A neutral missing Pd atom in FePt₄Pd₄ intermetallic (I4/mmm, No. 139) (27-atom cell) was studied in PBEsol, where its electronic DOS in a window of about ±0.4 eV centered on the Fermi energy equals 1.147 states/eV per atom, its spin polarization P close to the Fermi level equals -3.61 %, its cell spin magnetic moment equals 14.47 Bohr magnetons and its highest spin magnetic moment among all atomic sites equals 3.309 Bohr magnetons.

Within r2SCAN, a Ga₂PSb(010) slab (C2/m, No. 12) (3.7 Å film) (remark: doubtful) is found to have an electronic DOS in a window of about ±0.2 eV centered on the Fermi energy of 0.244 states/eV per atom.

Within mBEEF, V5Au (Cmmm) is found to have an electronic DOS in a window of about ±0.2 eV centered on the Fermi energy of 0.911 states/eV per atom.

Na incorporated on the Ca sublattice in calcium ruthenium trioxide (CaRuO₃) (P6₃22, No. 182) (1 in 6) was studied in HSE06 (remark: doubtful: the cells may differ in a second way, such as a distortion that only some of them made, so their differences needn't come from the stated change), where its substitution energy E_sub equals 3.41 eV.

The (100) surface of sodium lithium zinc oxide NaLiZnO₂ (C2/m, No. 12) (5.3 Å film) was studied in LDA, where its CBM depth below vacuum equals 2.26 eV.

Hf₂Zr₂C₂SO (P2/m, No. 10) was studied in PBEsol, where its ΔEf equals -1.63 eV/atom.

Within PET-OMat-S (machine-learned potential), Ge substituting for In (site 6 of 7) in Ti5In11 (P4mm) (1 in 22) is found to have a substitution energy E_sub of -0.17 eV.

Sn substituting for Mn in NaMnSi2O6 (C2/c) (1 in 4) was studied in r2SCAN (remark: doubtful: the cell isn't fully relaxed), where its substitution energy E_sub equals 0.85 eV.